At the r2SCAN+D3(BJ) level, YFClI (space group R3m) (remark: without LO-TO splitting) shows an ω_max(Γ) of 342 cm^-1. According to SevenNet-0+D3(BJ) (machine-learned potential), monoclinic MgGeP2O8 (space group C2/m) (ε_[001] = -2%, uniaxial) has a volume per atom of 10 Å^3/atom.